First-principles data

crystal & case & functional & remark & length of the shortest cobalt–cobalt bond [Å] & largest bond length d(Co–Co) [Å] & cobalt–iodine bond distance to the adsorbate [Å] \\
\hline
clean Co(0001) & surface Co atom (bonded to 9 Co, and to I of the adsorbate; 0.1 Å above the adsorbate-free surface's top heavy atom; one of 3 alike) beside reacted EtI (split into C2H5 (on Co) and I (on Co)), θ = 1.19 nm⁻² & r2SCAN+rVV10 & other products may be lower & 2.41 & 2.54 & 2.65 \\